Computed values

reaction Ti(N(CH3)2)2Cl2(g) + 15/4 [AlH(CH3)2]2(g) → Al3Ti(s) + 2 Al(N(CH3)2)(CH3)2(g) + 2 Al(CH3)2Cl(g) + 1/2 AlH2(CH3)(g) + 13/2 CH4(g) by RPBE//rev-vdW-DF2 (remark: this method missed its lab check, putting depositions too far uphill) => reaction energy from total electronic energies -3.05 eV, reaction free energy ΔG(T = 200 °C, pi = 1 bar for each gas) -6.29 eV, reaction free energy ΔG(T = 300 °C, pi = 1 bar for each gas) -7.01 eV, reaction free energy ΔG(T = 400 °C, pi = 1 bar for each gas) -7.71 eV
amorphous InGaZnO₄ generated with a cooling rate of 270 K/ps, O atom (neighbours Ga at 1.84 Å (which has 4 O), Ga at 1.92 Å (4 O), In at 2.24 Å (5 O), In at 2.46 Å (6 O); 3.13 Å from the defect) at an O vacancy (charge +2; the missing O was bonded to 1 In, 1 Ga and 1 Zn; nearest metals Zn at 1.7 Å, In at 2.1 Å, Ga at 2.9 Å, Zn at 3.2 Å and Zn at 3.5 Å) by LAK on r2SCAN geometries (remark: such values missed their lab check; a learned potential made the glass; includes a lasting rearrangement of the glass) => electric quadrupole coupling constant C_Q of the O-17 nucleus -2.93 MHz, electric-field-gradient (EFG) asymmetry η 0.47